Simulation summary

Calculations on CdHg2S4Zn (I-42m) with r2SCAN meta-GGA yield a high-frequency dielectric constant ε∞ (r2SCAN) of 7.24.